Calculated properties

PBEsol+SOC gives AlH6Nd (space group #166) a largest atomic spin magnetic moment of 2.812 μ_B and a max. abs. orbital moment on a single atom of 2.610 μ_B.

DFT-PBEsol predicts that the (110) surface plane of Al4Co5Fe (space group #123) (film thickness 8.0 Å) has a net spin moment of 0.50 μB/atom.

r²SCAN+D3(BJ)-ATM predicts that Ag3Pd5 (space group Imm2) (remark: doubtful: it includes the strain energy of another functional's geometry) has a mixing energy relative to Ag and Pd in the P63/mmc structure of -57.81 meV/atom.

MS2 gives neutral Al on the Au site (AlAu) (site 3 of 5) in AgAlAu14 (space group #123) (32-atom host supercell) a density of states N(E) averaged over approximately E_F ± 0.4 eV of 0.310 states/eV per atom.

hybrid DFT (HSE06) predicts that C replacing P (CP) (site 2 of 2) in Al6As3GaP4 (space group #44) (site fraction 1/8) has a calculated width of the largest electronic gap close to E_F of 1.585 eV and a calculated gap between the highest occupied and lowest unoccupied levels of 0.000 eV.

DFT-PBEsol gives Rh2Si (space group #62) a density of states N(E) averaged over approximately E_F ± 0.4 eV of 0.649 states/eV per atom.

DFT-PBEsol predicts that Al replacing Ge (AlGe) (site 1 of 5) in Ge5Si2Sn5 (space group #156) (site fraction 1/15) (remark: doubtful) has a net spin magnetisation per cell of 0.324 μ_B and a largest atomic spin magnetic moment of 0.016 μ_B.

DFT (LDA) predicts that the (100) surface plane of ordered Si1.5Ge0.5C (space group #31) (film thickness 6.2 Å) has a calculated E_gap of 0.26 eV.

DFT-PBEsol predicts that the (10-10) surface plane of Co2Pd (space group #189) (film thickness 15.5 Å) has an E_surf of 2.30 J/m2.

DFT-PBEsol gives Bi4In5Sn2 (space group #10) a density of states N(E) averaged over approximately E_F ± 0.4 eV of 0.502 states/eV per atom.

HSEsol predicts that Hf replacing Sr (HfSr) (site 1 of 2) in O6SbSr3 (space group #148) (site fraction 1/12) has a density of states N(E) averaged over approximately E_F ± 0.4 eV of 0.381 states/eV per atom.

DFT-PBEsol gives Pt5PdGe2Si (space group Amm2) (remark: doubtful: the k-mesh, or the interpolation on it, may be too coarse) a density of states N(E) averaged over approximately E_F ± 0.2 eV of 0.247 states/eV per atom.

SevenNet-0 (machine-learned potential) predicts that neutral P on the Ga site (PGa) (site 2 of 2) in GaIn2P3 (space group #146) (relative to the pure elements, supercell of 24 atoms) has a defect formation enthalpy ΔH_f of 1.33 eV.

DFT (r2SCAN) predicts that the (010) surface plane of monoclinic double perovskite InNbO6Sr2 (film thickness 8.6 Å) has an electron affinity (EA) of 3.11 eV.

DFT (r2SCAN) gives As replacing Si (AsSi) in CSc3Si (space group #221) (site fraction 1/7) a density of states N(E) averaged over approximately E_F ± 0.4 eV of 0.454 states/eV per atom.

DFT-PBEsol predicts that the (001) surface plane of CuNiZr2 (space group #11) (film thickness 17.8 Å) has an E_surf of 2.15 J/m2.

DFT (r2SCAN) predicts that ordered Ta0.5Nb0.5 (space group #166) has an E_f of 0.11 eV atom⁻¹.

DFT (r2SCAN) predicts that ordered Sr0.5Ca0.5O3 (space group #5) has a calculated E_gap of 2.91 eV.

EAM (force field) predicts that AlNi5Pt6 (space group #12) has a volume per atom of 13.0 A^3/atom.

DFT-PBEsol predicts that the (10-10) surface plane of AgGaIn2Sc4 (space group #166) (film thickness 5.6 Å) has a workfunction of 3.71 eV.

DFT-PBEsol gives Zn substituting for Al (next to 6 Al and 8 Ru) in Ru3PtAl4 (space group Pmmm) (1 in 16) a density of states N(E) averaged over approximately E_F ± 0.4 eV of 0.571 states/eV per atom.

DFT-PBEsol gives Cd replacing Ir (CdIr) in H6IrK2Na (space group #225) (site fraction 1/4) a substitutional energy of 4.17 eV.

PBEsol+DMFT gives HfNb2MoC4 (space group C2/m) a largest persistent d-electron local moment in the paramagnet of 0.120 μ_B, a largest instantaneous d-electron local moment of 1.741 μ_B and a quasi-particle mass in units of the bare band mass of 1.073.

DFT (r2SCAN) gives the (101) surface plane of Ge3Ti4W (space group #140) (film thickness 11.3 Å) an E_surf of 2.00 J/m2.

DFT (r2SCAN) predicts that the (10-10) surface plane of BaO3Zr (space group #167) (film thickness 6.8 Å) has an E_surf of 1.36 J/m2.

DFT (LDA) predicts that the (110) surface plane of AuMoTi2 (space group #225) (film thickness 11.1 Å) (remark: doubtful: it includes the strain energy of another functional's geometry) has an E_surf of 2.26 J/m2.

r²SCAN+rVV10 gives Ti replacing Sb (TiSb) (site 1 of 4) in Ge2Sb4SeTe7 (space group #8) (site fraction 1/12) a calculated gap between the highest occupied and lowest unoccupied levels of 0.000 eV.

DFT (r2SCAN) gives the neutral H interstitial (H_i) in Al3GaN8Sc4 (space group #8) (relative to the pure elements, supercell of 32 atoms) a defect formation enthalpy ΔH_f of 2.03 eV.

PBEsol+DMFT gives FeIrSi2Y (space group #119) a calculated E_gap of 0.00 eV.

DFT (r2SCAN) predicts that CaNbO3 (space group #166) has a length of lattice vector a of 5.652 Å, a lattice parameter c of 6.926 Å, a density of 4.706 g/cm^3, a ⟨d_NN⟩ of 2.164 Å and a mean Ca–neighbor distance (12 nearest neighbors) of 2.826 Å.

optB88-vdW gives KRhSe2 (space group P-3m1) (remark: doubtful: it includes the strain energy of another functional's geometry) an E_f of -0.78 eV atom⁻¹.

HISS gives AsNiZn (space group #216) a density of states N(E) averaged over approximately E_F ± 0.4 eV of 0.317 states/eV per atom.